DFT results

sX-LDA gives Sr3As2 [Immm] a calculated lowest direct bandgap of 0.469 eV and a hole effective mass (harmonic mean over directions) of 0.730 m_e.
HSE06 gives the (001) surface of BaSiF6 [Fm-3m] (12.8 Å film) a calculated lowest direct bandgap of 8.405 eV.
HSE06 gives LaCoPoO6 [P312] a calculated lowest direct bandgap of 2.723 eV.
HSEsol gives the (110) surface of PbClBr [Pnma] (7.8 Å film) a calculated lowest direct bandgap of 4.201 eV.
HSE06 gives a (110)-oriented ordered Rb0.5K0.5Au surface [Amm2] (10.0 Å thick) a calculated lowest direct bandgap of 0.867 eV.
HSE06 predicts that a (100)-oriented ordered Rb0.5Li0.5Cl surface [P4/nmm] (7.1 Å thick) has a calculated lowest direct bandgap of 5.931 eV.
r2SCAN+D4 gives a (010)-oriented Ba2HgO2Br2 surface [C2/m] (8.5 Å thick) a calculated lowest direct bandgap of 3.717 eV.
HSE06 gives a (110)-oriented KBaSb surface [F-43m] (17.3 Å thick) a calculated lowest direct bandgap of 1.474 eV.
HISS+SOC predicts that a (11-20)-oriented PbAl2ZrO6 surface [P-3m1] (6.9 Å thick) has a calculated lowest direct bandgap of 3.224 eV.
PBEsol predicts that the (100) surface of In2AlAs2Sb [I-4m2] (10.8 Å film) has a calculated lowest direct bandgap of 0.598 eV.
HSEsol gives the (11-20) surface of MgHg3Te4 [R3m] (9.2 Å film) a calculated lowest direct bandgap of 1.593 eV.
r2SCAN predicts that a (100)-oriented CsHg2GaSe4 surface [I222] (13.3 Å thick) has a calculated lowest direct bandgap of 2.096 eV.
GW (G₀W₀@PBEsol) predicts that the (010) surface of SrAu2SiSe4 [I222] (11.6 Å film) has a calculated lowest direct bandgap of 2.645 eV.
HSE06+D3 gives HgB2C8N8 [P-3m1] a calculated lowest direct bandgap of 6.500 eV.
r2SCAN+D4 predicts that a (010)-oriented ordered Hg0.4Zn0.6Se0.8Te0.2 surface [R3m] (4.2 Å thick) has a calculated lowest direct bandgap of 1.976 eV.
HSE06 gives BeZnTe2 [Pna2_1] a calculated lowest direct bandgap of 2.743 eV and a hole effective mass (harmonic mean over directions) of 0.332 m_e.